Computed values

[GGA-PBEsol] GaB4P5 in Cm, (001) plane strained biaxially by -1.2%: unit-cell parameter a = 10.87 angstrom, unit cell dimension b = 3.262 angstrom, lattice constant c = 8.164 angstrom, ρ_calc = 3.493 g/cm³, average nearest-neighbor distance ⟨d_NN⟩ = 1.987 angstrom, shortest P–neighbor distance in the first coordination shell = 1.937 angstrom
[GGA-PBEsol] B1 thulium antimonide (remark: without LO-TO splitting): highest Γ-point phonon frequency = 140 1/cm
[GGA-PBE] La2Cu2Mg in P4/mbm: enthalpy of formation = -0.2 eV per atom
[rigid-ion Morse (force field)] ordered Mg0.5Zn0.5O in P3m1, pressure: 7.5 GPa: volume = 11 Å³/atom
[DFT-LDA] CrFeCN in P3m1, -2.4% (0001) biaxial strain, out-of-plane dimension fixed: density of electronic states g(E) within roughly 0.2 eV on either side of the Fermi level = 0.633 states/eV per atom, average Fermi velocity = 2.448 10⁵ m/s, electron spin polarization in an energy window around E_F = -23.21 %, maximum spin magnetic moment on a single atom = 1.282 Bohr magnetons
[CHGNet 0.3.0 (machine-learned potential)] lanthanum monoselenide (LaSe) in Fm-3m, lattice fixed to that of LaS: bulk modulus B = 113 GPa; vs experimental value: unstrained LaSe (Fm-3m): bulk modulus 74 GPa
[SCAN] Hf2IrAgSn2 in R3m, +1.6% uniaxial strain along [1-100] (remark: doubtful): m_e* = 0.44 mₑ
[GGA-PBE] Ga5AlN6 in Cm, (100) plane strained biaxially by +1.5%: reciprocal of the direction-averaged inverse hole effective mass = 0.450 mₑ, ΔE vs. the undeformed cell = 5.718 meV atom⁻¹, ⟨σ_∥⟩ (tension positive) = 5.302 GPa
[RPBE] cubic perovskite SrCoO3 in Pm-3m: density of electronic states g(E) within roughly 0.2 eV on either side of the Fermi level = 0.696 states/eV per atom, electron spin polarization in an energy window around E_F = -75.56 %, maximum spin magnetic moment on a single atom = 1.757 Bohr magnetons; vs experimental value: ordered moment 2.5 μB (cubic perovskite, single crystal, for Co, high-pressure synthesis)
[GGA-PBE] ordered PbS0.75Se0.25 in R-3m, -0.8% uniaxial deformation along [0001]: calculated electronic band gap = 0.4 eV
[GGA-PBE] TiBrCl in Imma: net spin moment = 0.7 Bohr magnetons per atom
[MACE-MPA-0 (machine-learned potential)] TaNbO4 in P-421m (remark: without LO-TO splitting): highest Γ-point phonon frequency = 665 1/cm
[GGA-PBEsol] stannite Cu2CdSnS4 in I-42m, +1.2% biaxial strain in the (001) plane: volume = 21 Å³/atom
[DFT-LDA] germanium selenide (GeSe), atomically thin sheet, biaxial in-plane strain ε = +1%: softest optical mode frequency at q = 0 (negative if unstable) = 76.32 1/cm
[PBEsol+D3(BJ)] Mg2Cd2S3Se in Cmmm, (010) plane strained biaxially by +1%: ΔE vs. the undeformed cell = 2.242 meV atom⁻¹, ⟨σ_∥⟩ (tension positive) = 1.807 GPa
[GGA-PBEsol] AuNiPdSn in P3m1, -3% (11-20) biaxial strain, out-of-plane dimension fixed (remark: doubtful): ΔE vs. the undeformed cell = 30.12 meV atom⁻¹